* CoO2 (R-3m), sheet, 4 layers: HSE06+D3(BJ) highest spin magnetic moment among all atomic sites 1.083 μB
* orthorhombic CsMg₃CdAs₃ (Pmm2, #25), neutral As on the Mg site (site 1 of 3), 32-atom supercell, referenced to the pure elements: SCAN (remark: doubtful: it includes the strain energy of another functional's geometry) defect formation energy 2.43 eV
* triclinic silicon dioxide (P1, #1), Au-on-Si substitution (site 2 of 4), 1 of 8 replaced: r²SCAN cell spin magnetic moment 1 μB, highest spin magnetic moment among all atomic sites 0.538 μB, median optical transition energy E_med 11.11 eV
* Sn2PtS2Se4 (P3m1), neutral Se vacancy (site 4 of 4), 36-atom cell: N12-SX theoretical widest gap in the density of states around E_F 0.609 eV, theoretical HOMO-LUMO energy gap ΔE_HL 0.609 eV
* monoclinic CdZn₂S₃ (Cc, #9), (010) surface, slab thickness = 17.6 Å: r²SCAN theoretical minimum direct band gap 2.355 eV
* IrCoGe4 (P4/mmm), (101) surface, 10.0 Å film: r²SCAN vacuum work function 4.87 eV
* Ca3Cu3Zn8 (C2/m), Mg substituting for Zn (5-fold site), 1 in 16: BEEF-vdW electronic density of states near the Fermi level (within about 0.4 eV) 0.441 states/eV per atom
* monoclinic LiFeSn₂O₆ (C2/c, #15): PET-OMat-S (machine-learned potential) (remark: not the ground state) atomic volume 12.6 Å³/atom